DFT results

PuRbBr$_3$ (Pnma) / r2SCAN+U / site moments (Pu) 5.58 μB
Fe$_{21}$W$_2$B$_6$ (Fm$\bar{3}$m) / r2SCAN / site moments (W) -0.66 μB / site moments (B) -0.20 μB